{"compound": "Si4C", "space_group": "I41/amd", "system": "Si-site P (P_Si) (next to 2 C), 1 out of 40", "method": "r2SCAN+SOC", "N(E) within ~0.4 eV of EF [states/eV per atom]": 0.102}
{"compound": "L12 titanium trialuminide", "space_group": "Pm-3m", "system": "Al-site Ir (Ir_Al), 1 out of 24", "method": "r2SCAN+rVV10", "N(E) within ~0.4 eV of EF [states/eV per atom]": 0.436}
{"compound": "Zr3Ru3Ge2Si", "space_group": "P-62m", "method": "MVS", "N(E) within ~0.4 eV of EF [states/eV per atom]": 0.450}
{"compound": "Pt3Pd5", "space_group": "R-3m", "system": "neutral Pt-on-Pd antisite (site 1 of 3), 32-atom cell", "method": "HSE03", "N(E) within ~0.4 eV of EF [states/eV per atom]": 1.305}